DFT results

Crystal, Case, Method, Remark, Result
m-ZrO2(-111) hydroxylated with 4.5 bridging OH nm⁻², "reaction O-H* + Ru(EtCp)2 → O-Ru(EtCp)* + EtCpH (Ru(EtCp)2 = bis(ethylcyclopentadienyl)ruthenium) at a full inhibitor layer of bis(dimethylamino)dimethylsilane (bound by SiMe2(NMe2)2 + H* → SiC4H12N* + C2H7N; 2.3 per nm²), simulation cell cross-section 1.33 nm²", HSE06-D3(BJ)//r2SCAN+rVV10, "not checked against measurements; from a constrained structure, not a true saddle; its electronic state is in doubt; the reference layer relaxed to a lower form", "TS energy relative to separated reactants 6.30 eV; activation barrier relative to the adsorbed state 6.95 eV; ΔE‡ shift of the TS level by the inhibitor (inhibited − uninhibited, best site on each) 5.52 eV"
"monoclinic HfO2 of space group P21/c doped with Gd (6.25% of cation sites) and Ti (3.12% of cation sites), compensated by vacancies on 1.56% of O sites", "fully relaxed Hf29Gd2TiO63 supercell, one special quasi-random structure", r2SCAN+rVV10, -, monoclinic angle β 99.2 degrees; volume per cation 34.62 Å³
Σ51 (772)[1-10] symmetric tilt grain boundary in bcc Ta, -, RPBE, not checked against measurements; may depend on the cell's size, W_sep (work of separation) 3.63 J/m^2
"XeF2 on β-Si3N4(0001) (6.0 F/nm², 6.0 NH/nm²)", "coverage 0.67 per nm², reacted: split into Xe (unbound) and 2 × F (on Si), 2 Xe-F bonds opened", r2SCAN+rVV10, not checked against measurements; other products may be lower, E_ads for reactive adsorption from the gas phase (negative if exothermic) -0.95 eV
gaseous Si(OMe)2(OEt), name: ethoxodimethoxosilicon, B2GP-PLYP-D3(BJ)//ωB97X-D3(BJ), not checked against measurements, vertical IP 7.50 eV; first adiabatic ionization energy 5.88 eV; electron affinity at the fixed neutral geometry 0.42 eV; adiabatic electron affinity (EA_a) 1.31 eV; VDE (anion) 2.23 eV
Si-O bond breaking by OH⁻(aq) in SiO2 modeled as a Si(OH)3-OSi(OH)3 cluster, "extra explicit waters: 4, etchant: 1 M, mechanism: associative", PBE0-D3(BJ)/SMD//B3LYP-D4, this method missed its lab check; the change with temperature is unreliable, log10 of the pseudo-first-order Eyring rate constant per bond in s⁻¹ at 80 °C and 1 mol/L etchant 2.7
"SiHI2_ad → SiI2_ad + H_ad on RhSi(011) (MnP-type, Si-terminated, axes b < a < c)", -, rev-vdW-DF2, not checked against measurements, ΔE of reaction with adsorbates at infinite separation -0.20 eV
the reaction HCl* + O* → OH* + Cl* on Co(0001), -, optB88-vdW//rev-vdW-DF2, not checked against measurements, ΔE of reaction with adsorbates at infinite separation -1.48 eV
gaseous [SiH2]2, -, PBE0-D3(BJ), -, Si-H bond length (central atom to ligand) 1.480 angstrom; IAO atomic charge at the Si centre 0.14 e; interatomic distance between the two central atoms 2.145 angstrom
"dried amorphous SiO2, with strained, exposed Si and 1.4 free OH per nm²", "C atom (in C2H6Al; bonded to 3 H and Al; one of 2 alike) of reacted AlMe3 (split into C2H6Al (on O) and CH3 (on Si)), coverage 0.69 per nm²", r2SCAN ΔSCF on r2SCAN+rVV10 geometries, "not checked against measurements; one small patch, and a learned potential made the glass; the surface is metastable, as it has a lower form; other products may be lower", "C 1s core-electron binding energy shift (ΔCEBE) relative to C attached to 3 H and Al in an isolated Al(CH3)3 molecule -0.52 eV; initial-state contribution to ΔEB(C 1s), referenced to the C site with one Al and 3 H neighbors in Al(CH3)3(g) 0.23 eV; final-state (screening) part of the C 1s shift (relative to C bonded to 3 H and Al in gaseous AlMe3) -0.75 eV"
tetragonal (P42/nmc) Hf0.5Zr0.5O2 with Gd on 3.12% of the cation sites and F on 1.56% of the anion sites, "stress-free, one quasi-random Zr16Hf15GdO63F cell", LDA, the same calculation in r2SCAN+rVV10 missed its lab check; functionals disagree widely, "mean static relative permittivity at constant strain 46.8; lowest principal static dielectric constant at constant strain 19.7; ε2^S (static, ε1^S ≤ ε2^S ≤ ε3^S, principal values) 58.8; largest principal static εr at constant strain 62.1"
dissociative electron attachment to gas-phase Mo(C4H6)(CO)4 producing Mo(C4H6)(CO)3⁻ and CO, ligand: butadiene, B2GP-PLYP-D3(BJ)//ωB97X-D3(BJ), not checked against measurements, thermodynamic energy threshold E_thr at 0 K -0.27 eV